DFT (PBE) run on CrVO5P (space group C2/c, no. 15) finished: net magnetic moment = 0.00 μB per atom
r2SCAN+U+rVV10 run on VTiCl4 (space group P2/m, no. 10) finished: net magnetic moment = 0.00 μB per atom